At the ωB97M-V//r²SCAN+rVV10 level, O2 on the fully Si–OH terminated 4H-SiC(0001) surface (coverage 1.02 per nm², intact) (remark: not checked against measurements; an idealized termination) shows a binding energy to the surface (negative if bound) of -0.12 eV. According to optB88-vdW//rev-vdW-DF2, N2H4 on the (111) surface of iridium precovered with 13.6 fluorine atoms per nm² (1.03 nm² cell) (remark: the same calculation in rev-vdW-DF2 missed its lab check on clean surfaces) has a ΔE_ads (negative for stable adsorption) of -4.52 eV and a ΔE_ads relative to the clean surface (positive = weaker adsorption) of -2.88 eV. According to r²SCAN+rVV10//rev-vdW-DF2, Ni(EtCp)2 adsorbed on Ni/Si-terminated NiSi(111) precovered with 2.6 Si per nm² (1.54 nm² cell) (remark: the same calculation in rev-vdW-DF2 missed its lab check on clean surfaces) has a ΔE_ads (negative for stable adsorption) of -1.76 eV and a ΔE_ads relative to the clean surface (positive = weaker adsorption) of 0.26 eV. According to rev-vdW-DF2//r²SCAN+rVV10, tBuCOOH adsorbed on β-Si3N4(0001) with 6.0 NH2 and 6.0 NH per nm² (coverage 0.67 per nm², intact) (remark: not checked against measurements) has a binding energy to the surface (negative if bound) of -0.79 eV. At the r²SCAN+rVV10//rev-vdW-DF2 level, Ru(EtCp)(dmpd) adsorbed on Ru(0001) precovered with 3.8 NH per nm² (1.59 nm² cell, dmpd: 2,4-dimethylpentadienyl) (remark: the same calculation in rev-vdW-DF2 missed its lab check on clean surfaces) shows a ΔE_ads (negative for stable adsorption) of -1.23 eV and a ΔE_ads relative to the clean surface (positive = weaker adsorption) of 0.71 eV. At the HSE06-D3//r²SCAN+rVV10 level, SiHMe3 adsorbed on bare Si0.5Ge0.5(100), with buckled dimers (p(2×2)) (coverage 0.82 per nm², intact) (remark: the same calculation in r2SCAN+rVV10 missed its lab check; one random arrangement of the alloy) shows a binding energy to the surface (negative if bound) of -1.00 eV. At the rev-vdW-DF2 level, CF3COOH adsorbed on the bare (0001) facet of Co (coverage 1.19 per nm², intact) (remark: the same calculation in r2SCAN+rVV10 missed its lab check) shows a binding energy to the surface (negative if bound) of -0.71 eV. At the ωB97M-V//r²SCAN+rVV10 level, SiH2Cl2 adsorption on OH- and H-covered Si(100)-2×1, one OH and one H per dimer, all OH on the same side of the row (coverage 0.85 per nm², intact) (remark: not checked against measurements) shows a binding energy to the surface (negative if bound) of -0.52 eV. At the RPBE//rev-vdW-DF2 level, adsorbed Br atom on Br-precovered Mo(110), precoverage 6.2 × 10¹⁴ cm⁻² (1.12 nm² cell) (remark: the same calculation in rev-vdW-DF2 missed its lab check on clean surfaces) shows a ΔE_ads (negative for stable adsorption) of -2.98 eV and a ΔE_ads relative to the clean surface (positive = weaker adsorption) of 0.47 eV. At the RPA+rSE@PBEsol//r²SCAN+rVV10 level, Hf(NMe2)4 adsorbed on hydroxylated monoclinic HfO2(-111), with 2.3 terminal OH and 2.3 bridging OH per nm² (coverage 0.76 per nm², intact) (remark: not checked against measurements; at best metastable, as a reacted form is lower in r2SCAN+rVV10) shows a binding energy to the surface (negative if bound) of -3.32 eV. According to optB88-vdW//rev-vdW-DF2, a N2 surface species on tetragonal MoSi2(110) with Mo and Si in the outermost layer (remark: the same calculation in rev-vdW-DF2 missed its lab check) has a ΔE_ads (negative for stable adsorption) of -1.00 eV and a formation energy referenced to gas-phase NH3 and H2 of 0.55 eV. At the RPBE//rev-vdW-DF2 level, an Al(C2H5)F2 adsorbate on γ-phase TiAl(110) with Al termination (remark: the same calculation in rev-vdW-DF2 missed its lab check) shows a ΔE_ads (negative for stable adsorption) of -1.24 eV and a formation energy relative to Al(s), CH4(g), HF(g) and H2(g) of -2.19 eV. According to vdW-DF2, tBuNH2 adsorbed on bare W(110) (coverage 0.88 per nm², intact) (remark: the same calculation in r2SCAN+rVV10 missed its lab check) has a binding energy to the surface (negative if bound) of -1.03 eV. At the HSE06-D3//r²SCAN+rVV10 level, Si(OEt)4 adsorbed on amorphous InGaZnO4 with 6.9 OH per nm² (coverage 0.86 per nm², intact) (remark: not checked against measurements; partly dissociated, with a bond stretched by over 18%; one small patch, and a learned potential made the glass; the surface is metastable, as it has a lower form; a bond of the surface opens) shows a binding energy to the surface (negative if bound) of -1.66 eV. According to HSE06-D3//r²SCAN+rVV10, SiH4 adsorption on the bare tetragonal-phase SrTiO3(001) slab, TiO2 termination (coverage 0.83 per nm², intact) (remark: not checked against measurements; the real surface's reconstruction is left out) has a binding energy to the surface (negative if bound) of -1.66 eV. According to rev-vdW-DF2//r²SCAN+rVV10, H2S adsorbed on fluorinated hexagonal La2O3(0001), with 15.0 F per nm² (coverage 0.83 per nm², intact) (remark: not checked against measurements; one of several forms of this termination; the surface is metastable, as it has a lower form) has a binding energy to the surface (negative if bound) of -0.45 eV. At the ωB97M-V//r²SCAN+rVV10 level, butanal adsorbed on amorphous SiO2 with 4.1 OH per nm² (coverage 0.69 per nm², intact) (remark: the same calculation in r2SCAN+rVV10 missed its lab check; one small patch, and a learned potential made the glass; the surface is metastable, as it has a lower form; at best metastable, as a reacted form is lower in r2SCAN+rVV10) shows a binding energy to the surface (negative if bound) of -1.20 eV. According to rev-vdW-DF2//r²SCAN+rVV10, H2S adsorbed on GaN(0001), with three F for every four top Ga atoms (coverage 0.95 per nm², intact) (remark: not checked against measurements; the slab has an unscreened polarization field; a bond of the surface opens) has a binding energy to the surface (negative if bound) of -1.42 eV. According to rev-vdW-DF2//r²SCAN+rVV10, Hf(NEtMe)4 adsorbed on a free monolayer of MoS2, with one top S in 16 missing (coverage 0.72 per nm², intact) (remark: not checked against measurements; the gap nearly closes, so it's sensitive to the cell and method) has a binding energy to the surface (negative if bound) of -0.96 eV. According to RPBE-D3//r²SCAN+rVV10, Mo(CO)6/hydroxylated m-ZrO2(-111), bridging OH density 4.5 nm⁻² (coverage 0.75 per nm², intact) (remark: not checked against measurements) has a binding energy to the surface (negative if bound) of -0.50 eV. At the rev-vdW-DF2//r²SCAN+rVV10 level, AlCl3 adsorbed on the hydroxylated α-Al2O3 (0001) surface (15.3 bridging OH nm⁻²) (coverage 0.73 per nm², intact) (remark: not checked against measurements; counts from the monomer, though the vapour can be largely dimers) shows a binding energy to the surface (negative if bound) of -2.36 eV. According to HSE06-D3//r²SCAN+rVV10, dicobalt hexacarbonyl tert-butylacetylene adsorbed on Ge(100)-(2×1), with one H on each dimer atom (coverage 0.78 per nm², intact) (remark: not checked against measurements) has a binding energy to the surface (negative if bound) of -0.78 eV. According to RPBE-D3//r²SCAN+rVV10, N2O on the fluorinated β-Ga2O3(010) surface carrying 2.9 terminal and 8.7 bridging F atoms per nm² (coverage 0.73 per nm², intact) (remark: not checked against measurements; the surface is metastable, as it has a lower form) has a binding energy to the surface (negative if bound) of -0.27 eV. According to r²SCAN+rVV10, CH3F adsorbed on bare RuAl(110) (coverage 1.00 per nm², intact) (remark: this method missed its lab check) has a binding energy to the surface (negative if bound) of -0.39 eV. According to RPA@PBEsol//r²SCAN+rVV10, OH adsorbed on θ-TaN(0001) terminated by a complete layer of NH at the sites of the next N (coverage 1.12 per nm², intact) (remark: not checked against measurements; an idealized termination; at best metastable, as a reacted form is lower in r2SCAN+rVV10; a bond of the surface opens) has a binding energy to the surface (negative if bound) of -1.46 eV. At the vdW-DF2 level, Ti(OiPr)4 adsorbed on bare Cu(111) (coverage 0.67 per nm², intact) (remark: the same calculation in r2SCAN+rVV10 missed its lab check) shows a binding energy to the surface (negative if bound) of -1.04 eV. At the HSE06-D3//r²SCAN+rVV10 level, H2 adsorbed on fluorinated bixbyite In2O3(111), with 10.1 F per nm² (coverage 0.56 per nm², intact) (remark: not checked against measurements; one of several forms of this termination) shows a binding energy to the surface (negative if bound) of -0.17 eV. At the rev-vdW-DF2 level, CH3 on Al-terminated Al3Ta(110) (remark: this method missed its lab check) shows a ΔE_ads (negative for stable adsorption) of -2.13 eV and a formation energy referenced to gas-phase CH4 and H2 of 0.33 eV. At the r²SCAN+rVV10//rev-vdW-DF2 level, TiF4 adsorbed on Si-terminated TiSi2(111) (Strukturbericht C54) (remark: the same calculation in rev-vdW-DF2 missed its lab check) shows a ΔE_ads (negative for stable adsorption) of -0.28 eV and a reaction energy of formation from solid titanium, gaseous HF and gaseous H2 of -6.23 eV. According to r²SCAN+rVV10//rev-vdW-DF2, Rh(CH2CHCH2)3 on the (111) surface of rhodium precovered with 5.1 oxygen atoms per nm² (1.57 nm² cell) (remark: the same calculation in rev-vdW-DF2 missed its lab check on clean surfaces; the slab's lower magnetic state isn't used) has a ΔE_ads (negative for stable adsorption) of -1.68 eV. At the r²SCAN+rVV10 level, Hf(OtBu)4 adsorbed on TiN(111), with a full layer of O in the places of the next N (coverage 0.68 per nm², intact) (remark: not checked against measurements; an idealized termination; a bond of the surface opens) shows a binding energy to the surface (negative if bound) of -1.51 eV.